Simulation summary

KCdTl [Pnma]
functional: r²SCAN
atomic volume: 32.8 Å³ per atom

LiNbCoGa [F-43m, No. 216]
functional: GGA-PBE
formation energy from the elements: -0.33 eV atom⁻¹

CoOsAs4 [P2/m, No. 10]
functional: r²SCAN
ratio of the DOS at E_F to the average DOS on the emptier side: 0.50
average electronic DOS on the emptier side of E_F: 0.34 per eV per atom

LuCuW2O8 [P-1, No. 2]
functional: HSE
calculated smallest direct gap: 2.51 eV

Ra2GdWO6 [P-6m2, No. 187]
functional: r²SCAN+U
density: 9.17 g/cc
decomposition energy (negative if stable): 40 meV per atom

NbRhB [P-62m, No. 189]
functional: r²SCAN
magnetic moment: 0.00 μ_B/atom

Li5GaO4 [P-4m2, No. 115]
functional: HSE
calculated band gap: 5.85 eV

Eu2SiS4 [P2_1/m, No. 11]
functional: r²SCAN+U, with Eu²⁺ and U = 5 eV
lowest empty 4f level in r2SCAN+U: 10.6 eV
uppermost filled 4f level position calculated with r2SCAN + Hubbard U: 0.4 eV